Compound; Case; Method; Remark; Result
amorphous oxide with a metal composition of In:Ga:Zn = 1:3:6; "O atom (bonded to 2 Ga and 1 Zn; 3.48 Å from the defect) at interstitial H (charge -1; as a hydroxyl; nearest metals Zn at 2.3 Å, Zn at 2.4 Å, Ga at 2.6 Å, Zn at 2.6 Å and In at 3.0 Å)"; LAK on r2SCAN geometries; "such values missed their lab check; a learned potential made the glass; metals trap two of the electrons, and in HSE06 such forms are almost never as stable as charge +1; includes a lasting rearrangement of the glass; the sign means little, as η is near 1"; nuclear quadrupole coupling constant C_Q of ¹⁷O -3.89 MHz
amorphous oxide with a metal composition of In:Ga:Zn = 1:1:2; "O atom (neighbours Ga at 1.87 Å (which has 4 O), Zn at 2.00 Å (4 O), In at 2.04 Å (4 O); 2.48 Å from the defect) at an O vacancy (charge +2; the missing O was bonded to 1 In, 1 Ga and 1 Zn; nearest metals In at 2.2 Å, Ga at 2.3 Å, Zn at 2.4 Å, Zn at 3.2 Å and Zn at 3.3 Å)"; r²SCAN; "such values missed their lab check; a learned potential made the glass"; "nuclear quadrupole coupling constant C_Q of ¹⁷O 5.85 MHz; quadrupolar asymmetry parameter ηQ 0.71"
amorphous oxide with a metal composition of In:Ga:Zn = 3:1:1; "O atom (bonded to 2 In, 1 Ga and 1 Zn; to 1 In, 1 Ga and 1 Zn without the defect; 3.69 Å from the defect) at an O vacancy holding two H (charge 0; as two H on metals; the missing O was bonded to 1 In and 2 Ga; nearest metals Ga at 2.0 Å, Ga at 2.2 Å, In at 2.7 Å, In at 3.4 Å and In at 3.6 Å)"; r²SCAN; "such values missed their lab check; a learned potential made the glass"; "nuclear quadrupole coupling constant C_Q of ¹⁷O 4.09 MHz; quadrupolar asymmetry parameter ηQ 0.52"
amorphous oxide with a metal composition of In:Ga:Zn = 2:1:3; O atom (bonded to 1 In, 1 Ga and 2 Zn at 1.87 to 2.31 Å), no defects, quench #4; HSE06 on r2SCAN geometries; "such values missed their lab check; a learned potential made the glass; the sign means little, as η is near 1"; nuclear quadrupole coupling constant C_Q of ¹⁷O -2.99 MHz
amorphous Ga-Zn mixed oxide with a molar Ga-to-Zn ratio of 1:2; "O atom (bonded to 1 Ga and 2 Zn; to 1 Ga and 3 Zn without the defect; 3.46 Å from the defect) at interstitial H (charge -1; as a hydroxyl; nearest metals Zn at 2.2 Å, Zn at 2.4 Å, Zn at 2.5 Å, Zn at 2.6 Å and Zn at 2.7 Å)"; r²SCAN; "such values missed their lab check; a learned potential made the glass; metals trap two of the electrons, and in HSE06 such forms are almost never as stable as charge +1; includes a lasting rearrangement of the glass; the sign means little, as η is near 1"; "nuclear quadrupole coupling constant C_Q of ¹⁷O 3.43 MHz; quadrupolar asymmetry parameter ηQ 0.92"
amorphous Ga-Zn mixed oxide with a molar Ga-to-Zn ratio of 5:1; "O atom (bonded to 3 Ga and 1 Zn; 2.90 Å from the defect) at an O vacancy holding two H (charge +2; as one H on metal and a hydroxyl; the missing O was bonded to 3 Ga; nearest metals Ga at 1.8 Å, Ga at 2.0 Å, Ga at 2.2 Å, Ga at 3.1 Å and Zn at 3.6 Å)"; r²SCAN; "such values missed their lab check; a learned potential made the glass"; "nuclear quadrupole coupling constant C_Q of ¹⁷O -2.12 MHz; quadrupolar asymmetry parameter ηQ 0.65"
amorphous InGaZnO4 (cooled at 3 K/ps); "O atom (bonded to 2 In and 1 Ga; 3.15 Å from the defect) at an O vacancy (charge +2; the missing O was bonded to 1 Ga and 2 Zn; nearest metals Zn at 2.2 Å, Ga at 2.7 Å, Zn at 2.8 Å, Zn at 3.0 Å and Ga at 3.5 Å)"; HSE06 on r2SCAN geometries; "such values missed their lab check; a learned potential made the glass; includes a lasting rearrangement of the glass"; nuclear quadrupole coupling constant C_Q of ¹⁷O 4.33 MHz
amorphous oxide with a metal composition of In:Ga:Zn = 2:1:1; "O atom (bonded to 2 In and 1 Zn; 3.59 Å from the defect) at an O vacancy holding one H (charge -1; as H on metal; the missing O was bonded to 1 In, 1 Ga and 1 Zn; nearest metals Ga at 1.5 Å, In at 1.8 Å, Zn at 2.1 Å, In at 3.6 Å and In at 3.6 Å)"; r²SCAN; "such values missed their lab check; a learned potential made the glass; it may ionize in a larger cell; metals trap two of the electrons, and in HSE06 such forms are almost never as stable as charge +1"; "nuclear quadrupole coupling constant C_Q of ¹⁷O 4.96 MHz; quadrupolar asymmetry parameter ηQ 0.38"